Computed values

freestanding (-111)-oriented monoclinic HfO2 (P21/c) thin film with a thickness of 5 cation layers, 44 Å² surface cell, 1 HF added to each of the top and bottom faces by r2SCAN on r2SCAN+rVV10 geometries (remark: not checked against measurements; sensitive to the arrangement of H) → magnitude of the vacuum potential step across the slab 0.73 eV
a free-standing (100) film of 6 cation layers cut from antipolar orthorhombic (Pbca) ZrO2, indexed on a 10.1 × 5.3 × 5.1 Å cell, with 2 HCl taken up on each face per 27 Å² cell by LDA on r2SCAN+rVV10 geometries (remark: not checked against measurements; sensitive to the arrangement of H) → magnitude of the vacuum potential step across the slab 0.00 eV